Computed values

compound & space group & case & method & remark & result \\
\hline
Li$_2$AgAsS$_4$ & I$\bar{4}$2m & +4.5% biaxial strain in the (100) plane, other dimensions held & hybrid DFT (HSE06) & - & calculated minimum direct band gap 2.876 eV \\
Hg4S2SeTe & P-4m2 & - & DFT (r2SCAN) & without LO-TO splitting & maximum zone-center phonon frequency (no LO-TO splitting) 235 cm⁻¹ \\
strontium magnesium telluride SrMgTe$_2$ & R$\bar{3}$m & - & DFT-PBEsol & - & enthalpy of formation -1.25 eV/atom \\
CaZrN2 & R-3m & at 12 GPa & TM & - & calculated minimum direct band gap 0.972 eV \\
intermetallic TiCuZnIn & F$\bar{4}$3m & - & DFT (r2SCAN) & - & average Fermi velocity 3.354 10⁵ m/s; unscreened plasma energy averaged over polarisation directions 3.644 eV; ρ$_{0λ}$ averaged over transport directions 15.46 10⁻¹⁶ Ω m² \\
strontium copper antimonide SrCuSb & P$\bar{6}$m2 & - & DFT-PBEsol & - & c$_{13}$ 21.23 GPa; c$_{33}$ 82.42 GPa; c$_{44}$ 26.73 GPa; unscreened plasma energy averaged over polarisation directions 2.269 eV; bare in-plane plasma frequency ω$_p$,ab 2.505 eV; c-axis Drude plasma frequency 1.702 eV \\
cobalt palladium silicide CoPdSi & P4/nmm & - & PET-OMat-S (machine-learned potential) & - & volume per atom 12.9 Å^3/atom \\
lanthanum zinc phosphide LaZn$_2$P$_2$ & I4/mmm & on the lattice of LaCu2P2 & hybrid DFT (HSE06) & - & min. optical phonon freq. at Γ (imag. as negative) 107.4 cm⁻¹ \\
Te & Pm$\bar{3}$m & - & DFT-PBEsol & - & electronic density of states near the Fermi level (within about 0.2 eV) 0.553 states/eV per atom; average Fermi velocity 16.02 10⁵ m/s; unscreened plasma energy averaged over polarisation directions 11.00 eV; ρ$_{0λ}$ averaged over transport directions 6.512 10⁻¹⁶ Ω m² \\
HfMoGe & Pnma & +3% biaxial strain in the (100) plane & WC & - & electronic density of states near the Fermi level (within about 0.4 eV) 0.503 states/eV per atom \\
tantalum sulfide TaS & P6$_3$/mmc & - & DFT (r2SCAN) & - & electronic density of states near the Fermi level (within about 0.4 eV) 0.546 states/eV per atom; highest Γ-point phonon frequency of the simulation cell 373.8 cm⁻¹ \\
rutile GeO2 & P42/mnm & +6.75% shear strain between [001] and [110] & rigid-ion Morse (force field) & - & energy difference ΔE with respect to the unstrained lattice 22.80 meV per atom; shear stress σ$_s$ 11.56 GPa \\
titanium zirconium vanadium germanide Ti$_2$ZrVGe$_2$ & P$\bar{4}$m2 & -0.5% biaxial strain in the (001) plane & PET-OMat-S (machine-learned potential) & without LO-TO splitting & maximum zone-center phonon frequency (no LO-TO splitting) 324 cm⁻¹ \\
Si$_4$GeC$_3$ & Cm & - & DFT (LDA) & doubtful: it includes the strain energy of another functional's geometry & mixing enthalpy with respect to C2/m SiGe and C2/m SiC 105.0 meV per atom \\
HfNb & P21/m & - & DFT-PBEsol & doubtful & electron-phonon resistivity at 300 K 63.5 uOhm cm \\
Ru4PdSi5 & P4/mmm & - & DFT-PBEsol & - & c$_{33}$ 360.7 GPa; c$_{44}$ 78.68 GPa; ν$_H$ 0.326; polycrystalline longitudinal sound velocity 6.681 km/s; transverse sound velocity v$_t$ of the polycrystalline aggregate 3.398 km/s; θ$_D$ from elastic constants 487.1 K \\
La$_3$Y$_3$Bi$_3$Te$_2$Se & Cm & at 4 GPa & hybrid DFT (HSE06) & - & electronic density of states near the Fermi level (within about 0.4 eV) 0.368 states/eV per atom \\
thortveitite-type In$_2$Si$_2$O$_7$ & - & - & hybrid DFT (HSE06) & - & minimum distance from O to its nearest neighbors 1.610 Å; maximum first-shell bond length around oxygen 1.633 Å \\
ScAlSb2S6 & R3m & - & r2SCAN+D3(BJ) & without LO-TO splitting & maximum zone-center phonon frequency (no LO-TO splitting) 383 cm⁻¹ \\
Cd$_2$SiSeS$_3$ & P1 & - & DFT-PBEsol & - & min. optical phonon freq. at Γ (imag. as negative) 60.03 cm⁻¹ \\
magnesium zinc mercury oxide Mg$_2$Zn$_3$HgO$_6$ & C2 & - & DFT (r2SCAN) & doubtful: the cell and its end members may not have kept one structure & mixing enthalpy with respect to C2/m Mg$_5$HgO$_6$ and C2/m Zn$_5$HgO$_6$ -3.065 meV per atom \\
intermetallic NiAu$_2$In & P4/mmm & - & PET-OMat-S (machine-learned potential) & - & compression modulus 126 GPa \\
PbTiO3 & Imma & - & optB88-vdW & - & calculated minimum direct band gap 1.835 eV \\
intermetallic MoRu$_3$Al$_2$ & P4/mmm & - & DFT (r2SCAN) & - & density 9.120 g/cm^3; mean distance to the closest neighbouring atom 2.600 Å; cell length a 3.002 Å; lattice parameter c 9.152 Å; average distance from the Al site to its 8 nearest neighbors 2.601 Å \\
intermetallic InGa$_5$Bi$_6$ & P3m1 & - & MACE-MPA-0+D3(BJ) (machine-learned potential) & - & volume per atom 32.3 Å^3/atom \\
aluminum nitride AlN & Fm$\bar{3}$m & +1.6% uniaxial strain along [111], other dimensions held & PET-OMAD-S (machine-learned potential) & - & energy difference ΔE with respect to the unstrained lattice 4.169 meV per atom; longitudinal stress in uniaxial tension (+) or compression (−) 9.994 GPa \\
Sn3SeS5 & P3m1 & +1.5% biaxial strain in the (0001) plane & PET-MAD-S 1.6+D3(BJ) (machine-learned potential) & without LO-TO splitting & maximum zone-center phonon frequency (no LO-TO splitting) 355 cm⁻¹ \\
zinc aluminum hafnium nitride ZnAl$_2$HfN$_4$ & I$\bar{4}$2m & - & BEEF-vdW & - & electron effective mass 0.61 m₀ \\
intermetallic Ca$_2$AuMg & P4/mmm & - & hybrid DFT (HSE06) & - & enthalpy of formation -0.34 eV/atom \\
B$_2$AsN & P$\bar{4}$m2 & at 8 GPa & DFT (LDA) & without LO-TO splitting & maximum zone-center phonon frequency (no LO-TO splitting) 873 cm⁻¹ \\
barium bismuth oxide BaBi$_2$O$_4$ & C2/m & -1.2% biaxial strain in the (100) plane & HSE06+D3(BJ) & - & calculated minimum direct band gap 3.744 eV; energy difference ΔE with respect to the unstrained lattice 1.483 meV per atom; half-trace of the in-plane stress tensor (compression negative) -1.117 GPa \\
Pd3CuZn2 & P4/mmm & - & r2SCAN+rVV10 & - & electronic density of states near the Fermi level (within about 0.4 eV) 0.262 states/eV per atom \\